{"compound": "Li3NbO4", "space_group": "I-43m", "method": "DFT-r2SCAN", "wavenumber of the highest-lying longitudinal polar phonon [cm-1]": 830}
{"compound": "SrCuAlSe3", "space_group": "P21/m, monoclinic", "method": "DFT-r2SCAN", "wavenumber of the highest-lying longitudinal polar phonon [cm-1]": 348}
{"compound": "BaAg2SnSe3S", "space_group": "P1, triclinic", "method": "r2SCAN and r2SCAN+rVV10", "wavenumber of the highest-lying longitudinal polar phonon [cm-1]": 352}
{"compound": "FePdTeO6", "space_group": "P42nm", "method": "PBEsol+U", "wavenumber of the highest-lying longitudinal polar phonon [cm-1]": 675}
{"compound": "Na3NiH5", "space_group": "Cmcm, orthorhombic", "method": "DFT-r2SCAN", "wavenumber of the highest-lying longitudinal polar phonon [cm-1]": 1901}
{"compound": "MgZnW2N4", "space_group": "P-3m1, trigonal", "method": "DFT-r2SCAN", "wavenumber of the highest-lying longitudinal polar phonon [cm-1]": 803}
{"compound": "S", "space_group": "P3221", "method": "r2SCAN and r2SCAN+rVV10", "wavenumber of the highest-lying longitudinal polar phonon [cm-1]": 501}
{"compound": "CsAu3S2", "space_group": "P-3m1", "method": "r2SCAN and r2SCAN+rVV10", "wavenumber of the highest-lying longitudinal polar phonon [cm-1]": 338}
{"compound": "GeVO4", "space_group": "Cmmm, orthorhombic", "method": "PBEsol+U", "wavenumber of the highest-lying longitudinal polar phonon [cm-1]": 793}
{"compound": "K2Au2SnS4", "space_group": "P-1, triclinic", "method": "r2SCAN and r2SCAN+rVV10", "wavenumber of the highest-lying longitudinal polar phonon [cm-1]": 372}
{"compound": "Na2HgO2", "space_group": "I4/mmm", "method": "DFT-r2SCAN", "wavenumber of the highest-lying longitudinal polar phonon [cm-1]": 709}
{"compound": "barium vanadium sulfide", "space_group": "Cc, monoclinic", "method": "r2SCAN and HSE06", "wavenumber of the highest-lying longitudinal polar phonon [cm-1]": 498}
{"compound": "BaSr2Hf2O7", "space_group": "I4/mmm, tetragonal", "method": "DFT-r2SCAN", "wavenumber of the highest-lying longitudinal polar phonon [cm-1]": 704}
{"compound": "TiRhBi", "space_group": "F-43m, cubic", "method": "DFT-r2SCAN", "wavenumber of the highest-lying longitudinal polar phonon [cm-1]": 251}
{"compound": "GdLu3S6", "space_group": "P21/m, monoclinic", "method": "r2SCAN and PBEsol", "wavenumber of the highest-lying longitudinal polar phonon [cm-1]": 355}
{"compound": "M-LiTa3O8", "method": "DFT-r2SCAN", "wavenumber of the highest-lying longitudinal polar phonon [cm-1]": 908}
{"compound": "Ca5GeSe6", "space_group": "C2/m, monoclinic", "method": "r2SCAN and r2SCAN+rVV10", "wavenumber of the highest-lying longitudinal polar phonon [cm-1]": 265}
{"compound": "Y2FeCrO6", "space_group": "P21/c, monoclinic", "method": "r2SCAN+U and HSE06", "wavenumber of the highest-lying longitudinal polar phonon [cm-1]": 697}
{"compound": "SrZnAs2O7", "space_group": "P21/c, monoclinic", "method": "DFT-r2SCAN", "wavenumber of the highest-lying longitudinal polar phonon [cm-1]": 929}
{"compound": "NaScCl4", "space_group": "Pbcn, orthorhombic", "method": "r2SCAN and r2SCAN+rVV10", "wavenumber of the highest-lying longitudinal polar phonon [cm-1]": 387}
{"compound": "monoclinic Ba2BiSbO6", "method": "DFT-r2SCAN", "wavenumber of the highest-lying longitudinal polar phonon [cm-1]": 650}
{"compound": "CoAlW2O8", "space_group": "P-1", "method": "r2SCAN+U and HSE06", "wavenumber of the highest-lying longitudinal polar phonon [cm-1]": 900}
{"compound": "AgNb(PO4)2", "space_group": "C2/m", "method": "DFT-r2SCAN", "wavenumber of the highest-lying longitudinal polar phonon [cm-1]": 1272}
{"compound": "KNa2CuO2", "space_group": "I4mm, tetragonal", "method": "DFT-r2SCAN", "wavenumber of the highest-lying longitudinal polar phonon [cm-1]": 712}